Q: What does HSE06+D3 give for tetragonal BaGeSb2 (space group I-42d, tetragonal)?
A: The ρ is 5.87 g/cm3 and the energy above the lowest-energy combination of other phases is 173 meV atom⁻¹.